## Hf-Ta-Ru compound Hf<sub>3</sub>TaRu<sub>2</sub> in P4/mmm, point defect V<sub>Ta</sub><sup>0</sup>, 24-atom cell, from the pure elements
vdW-DF2 results
remark: doubtful: it includes the strain energy of another functional's geometry
defect formation energy: 0.9 eV

## yttrium manganese iron silicide (YMnFeSi<sub>2</sub>) in I-4m2, (100) surface, 7.7 Å film
DFT (PBEsol) results
mean distance to the nearest neighbour: 2.415 Å
distance between the film's outermost nuclei: 6.011 Å
shortest distance between two atoms: 2.263 Å

## TlHClBr(010) surface in Cm, 7.5 Å film
hybrid DFT (HSE06) results
computed band gap: 4.2 eV

## La-Rh-Pd compound La<sub>4</sub>RhPd in P4/mcc
TM results
density of states within about 0.4 eV of the Fermi level: 1.185 states/eV per atom

## platinum oxide (PtO<sub>2</sub>) in Pa-3, (001) surface, 9.8 Å film
vdW-DF3-opt2 results
remark: doubtful: it includes the strain energy of another functional's geometry
surface energy: 1.7 J/m2

## ordered In<sub>0.125</sub>Ga<sub>0.875</sub>P<sub>0.25</sub>As<sub>0.75</sub> in Cmm2, point defect Sb<sub>As</sub> (site 3 of 3), 1 in 12
hybrid DFT (HSE06) results
computed widest gap near the Fermi level: 1.279 eV
computed gap between filled and empty levels: 1.279 eV

## η-carbide-type Ti<sub>4</sub>Ni<sub>2</sub>O, point defect Mn<sub>Ti</sub> (16-fold site), 1 in 16
DFT (PBEsol) results
lattice constant a: 11.16 Å
mean distance from the doped site to its 2 nearest neighbours: 2.210 Å
change in volume per atom: -0.532 %

## lanthanum bismuth oxide (LaBiO<sub>4</sub>) in C2/c
hybrid DFT (HSE06) results
volume: 15 Å³/atom

## NbAsO<sub>5</sub>(100) surface in P4/n, 16.5 Å film
DFT (r2SCAN) results
electron affinity: 5.4 eV

## Nb-Au compound Nb<sub>13</sub>Au<sub>3</sub> in Amm2, point defect Au<sub>Nb</sub><sup>0</sup> (site 2 of 7), 32-atom cell
r2SCAN+SOC results
density of states within about 0.4 eV of the Fermi level: 0.811 states/eV per atom

## Ru-Rh-Zn-Sn compound RuRhZnSn in F-43m, (110) surface, 6.5 Å film
SOGGA results
density of states within about 0.2 eV of the Fermi level: 0.769 states/eV per atom

## Ru-Co-Ni-Al compound RuCoNiAl, (100)-oriented film, about 7 Å thick, with Ti for the outermost Al
DFT (r2SCAN) results
density of states within about 0.2 eV of the Fermi level: 0.847 states/eV per atom
spin polarisation near the Fermi level: -42.78 %
largest spin moment on one atom: 1.935 μB

## ZrIBr<sub>2</sub> in Amm2, point defect Se<sub>Br</sub> (site 1 of 3), 1 in 16
HSE06+D3(BJ) results
remark: doubtful: it includes the strain energy of another functional's geometry
substitution energy: 0.6 eV

## Au-Ag compound Au<sub>2</sub>Ag<sub>3</sub> in Immm
DFT (PBEsol) results
energy of formation: -0.1 eV/atom

## Sc-Ir-Co compound Sc<sub>3</sub>Ir<sub>2</sub>Co in P-3m1
PBEsol+DMFT results
largest lasting moment of a d shell in the paramagnet: 0.452 μB
largest instantaneous moment of a d shell: 1.473 μB

## MgAuZn2 in I4/mmm, (100) surface, 10.1 Å film
mBEEF results
remark: doubtful
work function: 4.3 eV